First-principles data

ionizing collision of an electron with a free IrCl2Br2 molecule producing IrCl2Br + Br⁺ + 2e; B2GP-PLYP-D3(BJ)//ωB97X-D3(BJ) (remark: not checked against measurements; a ground state's spin is unsure); thermochemical threshold energy at 0 K 13.57 eV
gas-phase dissociative electron attachment e⁻ + n-C3F7I → n-C3F7⁻ + I, parent molecule: heptafluoro-1-iodopropane; r2SCAN-D4//ωB97X-D3(BJ) (remark: not checked against measurements); thermochemical threshold energy at 0 K 0.34 eV
gas-phase dissociative ionization e⁻ + PdCl2(PMe3) → PdCl2⁺ + PMe3 + 2 e⁻; PBE0-D3(BJ)//ωB97X-D3(BJ) (remark: not checked against measurements); thermochemical threshold energy at 0 K 13.42 eV
the gas-phase ion-pair formation e⁻ + MoO2(OEt) → MoO(OEt)⁺ + O⁻ + e⁻; ωB97M-V//ωB97X-D3(BJ) (remark: not checked against measurements; unsure, as CCSD(T) disagrees); thermochemical threshold energy at 0 K 12.24 eV